Task: estimate the r2SCAN meta-GGA result for BaHf(AsO4)2 [P-3, no. 147].
Answer: electron mass m* in the basal (ab) plane 0.48 m0 and c-axis electron effective mass 0.56 m0

Q: What does r2SCAN+rVV10 give for HfZr2S6 [C2/m, no. 12]?
A: The effective electron mass in the b direction is 0.48 m0, the effective electron mass at 23° to the [101] direction is 0.63 m0 and the effective electron mass at 2° to the [10−1] direction is 2.2 m0.

Q: What does r2SCAN+rVV10 give for TmSCl [Pmmn]?
A: The electron effective mass me* along the a direction is 0.46 m0, the c-axis electron effective mass is 0.83 m0 and the effective electron mass in the b direction is 1.5 m0.

Task: estimate the r2SCAN meta-GGA result for K3AuH4 [Pmmn, no. 59].
Answer: effective electron mass in the b direction 0.51 m0, electron effective mass me* along the a direction 0.56 m0 and c-axis electron effective mass 0.58 m0